First-principles data

formula; space group; case; method; remark; result
Co3Pt2Ni3; P-4m2; -; DFT-PBEsol; -; "density of states within about 0.4 eV of the Fermi energy 1.233 states/eV per atom; spin polarization around the Fermi energy -54.64 %; max. atomic spin moment m_s 1.810 Bohr magnetons"
Ag2SnSe3; Fdd2; substitutional cadmium impurity at the silver site (site 1 of 3), 1 out of 8; optB86b-vdW; doubtful: it includes the strain energy of another functional's geometry; substitution energy E_sub -0.5 eV
Sc5S2 (001); C2/c; t_film = 15.5 Å; r²SCAN+D3(BJ)-ATM; -; E_vac − E_F 3.4 eV
Y2RhPt5; Pbam; neutral hydrogen at an interstitial site, 32-atom cell, chemical potentials of the pure elements; DFT-PBEsol; -; formation energy E_f -0.3 eV